When an unsupported (101) nanosheet comprising 5 cationic layers of m-HfO2 (P21/c) (without adsorbed species) is calculated with PBEsol on r2SCAN+rVV10 geometries (remark: not checked against measurements), the surface energy (mean of both faces) is 1.75 J/m², the energy relative to the bulk monoclinic (P21/c) phase is 890.0 meV per cation and the magnitude of the difference between its faces' vacuum levels is 0.68 eV.